1. cristobalite-type BPO4 (I-4, tetragonal), Cd_B, 1/5 substitution: r2SCAN net spin moment of the cell 1 μB, largest spin moment on one atom 0.089 μB
2. cubic AlN (F-43m, cubic), neutral H_i, supercell of 54 atoms: LDA (remark: doubtful) net spin moment of the cell 0.094 μB, largest spin moment on one atom 0.003 μB